Task: estimate the r2SCAN+rVV10 result for PdSe(001)/ZnTe(100).
Answer: work of separation per unit area 0.729 J/m², minimum distance across the interface d_min 2.47 Å and interface dipole (ID) 0.630 eV

Q: What does r2SCAN+rVV10 give for Ba2ZnSb2(010)/RbTbSe2(0001)?
A: The work of separation per unit area is 0.255 J/m², the minimum distance across the interface d_min is 3.60 Å and the interface dipole (ID) is 0.763 eV.